{"formula": "W replacing Si at the coincidence-lattice interface between Si-terminated CoSi2(111) and N-terminated TaN(0001) in the WC structure", "case": "interfacial solute density of one atom per 0.86 nm², 7:12 surface cells in coincidence at 10.9°, TaN side strained by -2.2% and -2.2%", "xc": "RPBE", "remark": "the same calculation in r2SCAN missed its lab check; an idealized interface, with no sites tried inside the TaN; a lower structure may exist; the clean interface may be only metastable; the conductor would break within itself first; the fracture surfaces are metastable", "Rice-Wang change in the work of separation per solute atom (negative if embrittling) (solute on the CoSi2 fracture surface) [eV]": 0.68}
{"formula": "Ru(0001) with 1 ML of H in fcc sites", "case": "Al atom (bonded to H and 2 C, and to 2 Ru of the surface) of intact adsorbed AlHMe2, adsorption density 0.99 nm⁻²", "xc": "PBEsol ΔSCF on r2SCAN+rVV10 geometries", "remark": "not checked against measurements; a bond of the surface opens", "core-level Al 2p3/2 binding-energy shift (relative to Al bonded to H and 2 C in gaseous AlHMe2, after adding the adsorbate-free surface's work function) [eV]": -2.29}